Computed values

Within vdW-DF2, Ag2C2N2TeS in Pmn21 (remark: doubtful: it includes the strain energy of another functional's geometry) is found to have an excess enthalpy over a mechanical mixture of Pnnm AgCNS and Pnnm AgCNTe of 12.88 meV atom⁻¹.